Calculated properties

Within r2SCAN ΔSCF on r2SCAN+rVV10 geometries, a surface Co atom (bonded to H and 9 Co, and to Ge of the adsorbate; 0.1 Å above the adsorbate-free surface's top heavy atom; one of 2 alike) beside the adsorbed product of the step GeH4 → GeH3* + H* on adsorbate-free Co (0001) facet (surface coverage 1.19 nm⁻²) (remark: its lab check passed, but had no case like this; the product may have lower forms; about the mean of a spin-split line) is found to have a Co 2p3/2 core-level shift with respect to the substrate line of -0.02 eV, an initial-state component of the Co 2p3/2 binding energy shift with respect to the substrate line of -0.18 eV and a Co 2p3/2 XPS shift due to final-state effects, measured from the substrate's own peak of 0.16 eV.

A surface Co atom (bonded to 7 Si, and to Ni of the adsorbate; 0.5 Å below the adsorbate-free surface's top heavy atom) beside intact adsorbed NiCp2 on pristine CoSi2(111) terminated by a complete Si–Co–Si triple layer (surface coverage 0.91 nm⁻²) was studied in PBEsol ΔSCF on r2SCAN+rVV10 geometries (remark: its lab check passed, but had no case like this; partly dissociated, with a bond stretched by over 18%), where its Co 2p3/2 core-level shift with respect to the substrate line equals -0.27 eV.